Task: estimate the DFT (r2SCAN) result for the V-Au compound VAu3 (P63/mmc, no. 194) (remark: not the ground state).
Answer: atomic volume 17.1 Å^3/atom

Q: What does r2SCAN+D3(BJ) give for AlGaPbBr6 (aluminum gallium lead bromide) (R3, no. 146)?
A: The conduction-band effective mass is 2.04 m_0.

Task: estimate the DFT (r2SCAN) result for Hg4Sn4PNAs6 (P1).
Answer: atomic volume 26.3 Å^3/atom

Task: estimate the DFT-PBEsol result for Ba3Y4O9 (barium yttrium oxide) (R3, no. 146) (-2% biaxial strain in the (10-10) plane).
Answer: atomic volume 16.3 Å^3/atom

Task: estimate the hybrid DFT (HSE06) result for the W-Fe compound W6Fe7 (R-3m, no. 166).
Answer: calculated bandgap 0.00 eV

Q: What does hybrid DFT (HSE06) give for Hf8Ni4As3P (Cm, no. 8) (remark: doubtful: it includes the strain energy of another functional's geometry)?
A: The formation energy from the elements is -0.92 eV/atom.

Q: What does DFT-PBEsol give for AlSiO3 (P-31m, no. 162)?
A: The atomic volume is 10.8 Å^3/atom.

Task: estimate the r2SCAN+D3(BJ)-ATM result for C9H9ClN2O2 (P-1, no. 2) (+1.6% biaxial strain in the (001) plane).
Answer: hole eff. mass (directional harmonic avg.) 2.738 m_0, strain-induced change in total energy 0.234 meV atom⁻¹ and average in-plane stress (tensile positive) 0.224 GPa

Q: What does DFT (LDA) give for the Fe-Rh-Zn-Sn compound FeRh4Zn2Sn (P4/mmm, no. 123)?
A: The atomic volume is 13.5 Å^3/atom.

Q: What does revPBE0 give for octafluoronaphthalene (C10F8) (at 1.5 GPa)?
A: The calculated bandgap is 4.71 eV.

Q: What does AK13 give for Ag2AlBO4 (I-4, no. 82)?
A: The average ε∞ is 3.771, the orientationally averaged refractive index in the long-wavelength limit is 1.942 and the optical birefringence (extraordinary minus ordinary) is -0.017.

Q: What does hybrid DFT (HSE06) give for ordered Ga0.2Al0.8N (I4/m, no. 87) (-4.5% uniaxial strain along [100])?
A: The atomic volume is 8.3 Å^3/atom.

Task: estimate the WC result for LiBi (P63/mmc).
Answer: mean Fermi speed 6.533 10⁵ m/s

Task: estimate the DFT (r2SCAN) result for Pt7Sn (Fm-3m).
Answer: B0 246 GPa

Task: estimate the hybrid DFT (HSE06) result for PbLaFeSnO6 (Pc, no. 7) (remark: not the ground state).
Answer: B0 170 GPa

Task: estimate the DFT (r2SCAN) result for the Ti-Rh-Cu compound Ti4RhCu (Cmmm, no. 65).
Answer: density 6.488 g cm⁻³, mean NN distance 2.674 Å, cell length a 4.292 Å, unit cell dimension b 9.955 Å, cell length c 4.288 Å and mean Ti-site bond distance (CN = 13) 2.860 Å